DFT results

Si: the Si(001) surface with 2 C and 1 O added, structure 323340 by DFT (r2SCAN) -> total energy change from the initial state -2.93 eV